Rh on Ga2AsP(110) by r²SCAN with HSE06 band edges (remark: this method failed a lab check: a barrier's change between two contacts on one III–V crystal; this method failed a lab check: a barrier's change between two nitrides or other such compounds on Si or Ge) → Schottky barrier to the conduction band 1.08 eV, Schottky barrier to the valence band 0.73 eV
Pt(110) contact on β-Ga2O3(100) with O replaced by N at the interface, 1.89×10¹⁴/cm² by r2SCAN meta-GGA (remark: a nearly equal site gives another shift; an idealized interface; this method failed its lab check on Si and Ge) → n-type SBH 1.01 eV, p-type Schottky barrier height 2.01 eV
Si(001) covered by α-FeSi2, with interfacial Zr by r²SCAN with HSE06 band edges (remark: this method failed its lab check) → Schottky barrier to the conduction band 0.44 eV, Schottky barrier to the valence band 0.67 eV
film of cubic CoSi(100) on loellingite FeAs2(101) by r²SCAN+rVV10 with HSE06 band edges (remark: this method failed a lab check: a barrier's change between two metals on one substrate) → Schottky barrier to the conduction band 0.88 eV, Schottky barrier to the valence band 0.44 eV
InGaP2(001) covered by IrO2 by r²SCAN with HSE06 band edges (remark: this method failed a lab check: a barrier's change between two contacts on one III–V crystal; this method failed a lab check: a barrier's change between two nitrides or other such compounds on Si or Ge) → Schottky barrier to the conduction band 0.96 eV, Schottky barrier to the valence band 0.78 eV
H as an interstitial at the interface of NiSi2(001) on Si(001), 1.69×10¹⁴ per cm² by HSE06 hybrid DFT (remark: another sort of site lies lower; an idealized interface; the same calculation in r2SCAN failed its lab check) → n-type SBH 0.25 eV, p-type Schottky barrier height 0.90 eV
film of kagome CoSn(10-10) on tetragonal AlGaAs2(001) [zincblende (100)] by r²SCAN+rVV10 with HSE06 band edges (remark: this method failed a lab check: a barrier's change between two metals on one substrate) → Schottky barrier to the conduction band 1.18 eV, Schottky barrier to the valence band 0.57 eV
PdIn on InP(110) by r²SCAN with HSE06 band edges (remark: this method failed a lab check: a barrier's change between two contacts on one III–V crystal; this method failed a lab check: a barrier's change between two nitrides or other such compounds on Si or Ge) → Schottky barrier to the conduction band 0.42 eV, Schottky barrier to the valence band 0.92 eV
single-layer SnS/Pb(111) by r²SCAN+rVV10 with HSE06 band edges (remark: this method failed a lab check: a barrier's change between two contacts, against spectra) → Schottky barrier to the conduction band 0.751 eV, Schottky barrier to the valence band 1.387 eV
Ir(001) bonded to WO3(001) (monoclinic tungsten trioxide structure) by r²SCAN+rVV10 with HSE06 band edges → Schottky barrier to the conduction band 0.35 eV
Zr2Ni on β-Ga2O3(100) by r²SCAN with HSE06 band edges (remark: this method failed its lab check) → Schottky barrier to the conduction band 0.18 eV, Schottky barrier to the valence band 4.00 eV
TiZn3 on AlN(000-1) by r²SCAN with HSE06 band edges (remark: this method failed its lab check) → Schottky barrier to the conduction band 2.26 eV, Schottky barrier to the valence band 3.35 eV
film of CsCl-type SmRh(100) on monoclinic Y2Si2O7(110) by r²SCAN+rVV10 with HSE06 band edges (remark: this method failed a lab check: a barrier's change between two metals on one substrate; 4f levels left out) → Schottky barrier to the conduction band 2.36 eV, Schottky barrier to the valence band 4.26 eV
Cu(001) bonded to La-terminated La2SiO5(010) (X1 oxyorthosilicate structure) by r²SCAN+rVV10 with HSE06 band edges → Schottky barrier to the conduction band 2.48 eV
Tl(0001) bonded to Si2N2O(110) (sinoite structure) by r²SCAN+rVV10 with HSE06 band edges → Schottky barrier to the conduction band 4.05 eV
I-42m V3S(100) on F-43m GaN(110) by r²SCAN+rVV10 with HSE06 band edges (remark: this method failed a lab check: a barrier's change between two metals on one substrate) → Schottky barrier to the conduction band 0.40 eV, Schottky barrier to the valence band 2.60 eV